First-principles data

r²SCAN on r²SCAN+rVV10 geometries run on monoclinic HfO2(-111) hydroxylated to 2.3 bridged and 2.3 terminal OH groups/nm², surface O atom (bonded to H and 2 Hf; 0.3 Å below the adsorbate-free surface's top heavy atom) beside the adsorbed product of the step O-Hf(OtBu)3* + H2O → O-Hf(OH)(OtBu)2* + tBuOH (earlier: Hf(OtBu)4 binds at O-H and loses OtBu as tBuOH), coverage 0.76 per nm² (remark: the product may have lower forms) finished: Q_Bader of O (ground state) = -1.29 e, net Bader charge of the core-ionized oxygen atom, core-hole charge included = -0.82 e
r²SCAN on r²SCAN+rVV10 geometries run on hydroxylated hexagonal La2O3(0001) surface at a coverage of 10.0 OH nm⁻², O atom (in C3H7AlO; bonded to C and Al) of the adsorbed product of the step O-H* + O-AlMe(OiPr)* → (O)2Al(OiPr)* + CH4 (earlier: AlMe2(OiPr) monomer binds at O-H and loses Me as CH4), coverage 0.83 per nm² (remark: one of several forms of this termination; the surface is metastable, as it has a lower form; the product may have lower forms) finished: Q_Bader of O (ground state) = -1.39 e
r²SCAN on r²SCAN+rVV10 geometries run on (101) facet of SiO2 in the α-cristobalite phase capped with 4.9 OCH3 per nm², O atom (in HO2; bonded to H and O; donating an H bond to O) of reacted O2 (turned into HO2 (with H from the slab, on C)), coverage 0.61 per nm² (remark: other products may be lower) finished: Q_Bader of O (ground state) = -0.65 e
r2SCAN meta-GGA run on monoclinic ZrO2 [P21/c], Ca on Zr's site next to Ti on Zr's site, charge -2, atom: O with 1 Ti at 1.79 Å, 1 Zr at 2.16 Å and 1 Ca at 2.31 Å, 1.8 Å from the defect finished: QTAIM atomic charge of O in the ground state = -1.18 e, Bader charge difference Δq of O (defective minus pristine crystal) = 0.12 e
r2SCAN meta-GGA run on alpha-aluminum oxide, Hf–Hf complex (HfAl–HfAl), charge -2 finished: O Bader charge (one atom, 3.0 Å from the defect center) = -1.62 e, mean Bader charge on 3 O atoms at 3.1 Å from the defect centre = -1.62 e, mean Bader charge on 3 O atoms at 3.6 Å from the defect centre = -1.64 e, Al Bader charge (one atom, 3.8 Å from the defect center) = 2.51 e, O Bader charge (one atom, 4.4 Å from the defect center) = -1.65 e, O Bader charge (one atom, 4.8 Å from the defect center) = -1.65 e